Calculated properties

Calculations on a thin (10-10)-oriented layer of Al3 Ni1 Sc3 Si2 (approximately 11 Å thick, indexed in the ordered unit cell, with Mg on the outermost Sc sites) with HSE06 yield a density of states within about 0.2 eV of the Fermi energy of 0.319 states/eV per atom.
With r2SCAN, we obtain for Ag1 Sn4(101) surface (P4/nbm) (t$_{film}$ = 4.4 Å) a surface energy of 0.39 J/m2.
Calculations on Mg1 O5 Si2(001) surface (Cmcm) (t$_{film}$ = 19.2 Å) with HSE12s yield a valence band maximum below the vacuum level of 8.76 eV.
Calculations on a freestanding sheet of At (Cmce) (2 monolayers) with HSE06+D3 yield a calculated lowest direct band-gap energy E$_{dir}$ of 1.683 eV.
Calculations on Au4 In3 Pd2 (C2/c) with PET-OMat-S (machine-learned potential) yield an average volume per atom of 18.7 Å3/atom.
Calculations on As1 Sn2 Te1(11-20) surface (R-3m) (t$_{film}$ = 8.4 Å) with PBEsol yield a vacuum work function of 4.64 eV.
With HSE06, we obtain for Nb2 Ta9 (C2/m) a calculated band gap of 0.00 eV.
With r2SCAN, we obtain for Ga1 In1 Y2 Zn8 (Immm) a mean bond length at the In site for 8-fold coordination of 2.806 Å.
With PET-MAD-S 1.6 (machine-learned potential), we obtain for neutral $\mathrm{V_{In}}$ in Au2 In1 Mg3 (Pmc2$_1$) (24-atom host supercell, chemical potentials taken from the elemental phases) a formation enthalpy of 0.65 eV.
With r2SCAN, we obtain for V9Zn2Si16 (C2) (middle pair) a density of states within about 0.4 eV of the Fermi energy of 0.406 states/eV per atom and an energy change ΔE on forming the pair from isolated defects of 0.152 eV.
Calculations on In2 La2 Pd1(010) surface (C2/m) (t$_{film}$ = 6.0 Å) with PBEsol yield a surface energy of 1.00 J/m2.
Calculations on Ag2 Cu2 S4 Ti1 (I-42m) with HSE06 yield a calculated largest gap near E$_F$ of 2.492 eV and a calculated E$_{gap}$ (HOMO-LUMO) of 2.492 eV.
With vdW-DF3-opt2, we obtain for Ag12 Al1 Zn3 (P4/mmm) a density of states within about 0.4 eV of the Fermi energy of 0.296 states/eV per atom.
Calculations on Al1 Ni4(001) surface (Imma) (t$_{film}$ = 11.9 Å) with r2SCAN yield a density of states within about 0.2 eV of the Fermi energy of 0.718 states/eV per atom, a spin polarization near the Fermi level of -44.41 % and a largest local magnetic moment (spin contribution) of 0.564 μ_B.
With PBEsol+DMFT, we obtain for $\mathrm{Ni_{Pt}}$ in Fe2 Pt1 (Fd-3m) (sublattice concentration 1/8) a largest long-lived d-shell local moment in the paramagnetic state of 2.184 μ_B and a maximum instantaneous local moment of a d shell of 2.560 μ_B.
Calculations on Au6 Mg1 Zn5(001) surface (Immm) (t$_{film}$ = 19.7 Å) with r2SCAN+SOC (remark: doubtful: it includes the strain energy of another functional's geometry) yield a surface energy of 0.99 J/m2.